First-principles data

Formula, Case, Functional, Remark, Result
bare anatase TiO2(101), "surface Ti atom (bonded to 5 O, and to N of the adsorbate; 0.7 Å below the adsorbate-free surface's top heavy atom) beside intact adsorbed pyridine, coverage 0.86 per nm²", HSE06 ΔSCF on r2SCAN+rVV10 geometries, "its calibration, in a metal, may not carry over; less sure for a transition metal in a compound", "EB(Ti 2p3/2) (adsorbate-free surface E_vac = 0, calibrated to one experimental line) 463.66 eV"
pristine TiN(100), "surface Ti atom (bonded to 5 N, and to Br of the adsorbate; 0.1 Å above the adsorbate-free surface's top heavy atom; one of 2 alike) beside reacted Br2 (split into 2 × Br (on Ti)), surface coverage 0.86 nm⁻²", r2SCAN ΔSCF on r2SCAN+rVV10 geometries, "its lab check passed, but had no case like this; its calibration, in a metal, may not carry over; other products may be lower", BE(Ti 2p3/2) relative to the Fermi edge with single-line experimental calibration 455.22 eV